{"formula": "ZrCoSi₃ (zirconium cobalt silicide)", "sg": "Cmmm", "xc": "SevenNet-0 (machine-learned potential)", "formation energy [eV atom⁻¹]": -0.64}
{"formula": "intermetallic MgZrIrAl", "sg": "F4̄3m", "xc": "SOGGA11-X", "calculated largest energy gap near the Fermi level [eV]": 2.855, "calculated occupied-unoccupied gap [eV]": 2.855}
{"formula": "Sr₃Al₃Ge₂NbO₁₄", "sg": "P321", "xc": "PBEsol", "strong-absorption onset (α = 10 μm⁻¹) [eV]": 4.167, "spectral reflectance at 589 nm [%]": 10.67, "index of refraction n for 589 nm light": 1.970, "imaginary part of the refractive index at 589 nm": 0.000, "index of refraction n for 193 nm light": 1.898, "imaginary part of the refractive index at 193 nm": 0.605}
{"formula": "RhPt₂B (rhodium platinum boride)", "sg": "Pmmn", "case": "(100) face, 8.3 Å film", "xc": "HSE06", "calculated band gap Eg [eV]": 0.00}
{"formula": "intermetallic Pt₂AuCu₉", "sg": "P4/mmm", "case": "neutral antisite Pt on the Cu sublattice (Pt_Cu) (site 4 of 4), 48-atom cell", "xc": "PBEsol", "DOS within ~0.4 eV of EF [states/eV per atom]": 0.376}
{"formula": "InWO4F", "sg": "C2/m", "case": "S substituting for O (site 1 of 3), 1 in 16", "xc": "HSE06", "calculated largest energy gap near the Fermi level [eV]": 4.309, "calculated occupied-unoccupied gap [eV]": 4.309}
{"formula": "intermetallic Y₄Ag₂ZnAl(101̄0)", "sg": "R3̄m", "case": "7.3 Å film", "xc": "r2SCAN+SOC", "remark": "doubtful: it includes the strain energy of another functional's geometry", "surface formation energy [J/m^2]": 1.26}
{"formula": "intermetallic Co₃Ru₃Ni₂Cu₆", "sg": "Amm2", "xc": "PBEsol", "DOS within ~0.4 eV of EF [states/eV per atom]": 1.026, "near-EF spin polarization [%]": -6.58, "maximum atom-resolved spin moment [μ_B]": 1.523, "excess enthalpy over a mechanical mixture of I4mm Co₃NiCu₃ and I4mm Ru₃NiCu₃ [meV per atom]": 24.71}